First-principles data

| crystal | system | functional | remark | result |
|---|---|---|---|---|
| an O vacancy holding one H in amorphous InGaZnO4 of low density (5.24 g/cm³) | charge +1, with H bonded to Zn at 1.74 Å, In at 1.86 Å, and 2.71 Å from the nearest O | r²SCAN | a learned potential made the glass; this method's wavenumbers just missed their lab check | highest harmonic vibrational frequency of H 1426 1/cm; q_Bader(H) -0.41 e |
| amorphous indium zinc oxide with an atomic In:Zn ratio of 1:5 | O atom (bonded to 2 In and 2 Zn at 2.06 to 2.11 Å), defect-free, melt-quenched sample 1 | r2SCAN with semicore states | such values missed their lab check; a learned potential made the glass | ¹⁷O QCC (C_Q) -2.31 MHz |
| CH3CN adsorbed on the Ni(111) surface | - | r2SCAN+rVV10//rev-vdW-DF2 | the same calculation in rev-vdW-DF2 missed its lab check | adsorption energy ΔE_ads (exothermic negative) -1.79 eV; ΔE_f (vs. CH4(g), NH3(g), H2(g)) 2.05 eV |
| bare Mo(110) surface | F atom (bonded to Si) of intact adsorbed SiF4, adsorbate coverage of 0.89 per nm² | PBEsol ΔSCF on r2SCAN+rVV10 geometries | its lab check passed, but had no case like this; at best metastable, as a reacted form is lower | Fermi-referenced F 1s XPS binding energy calibrated to a single measured peak 685.86 eV |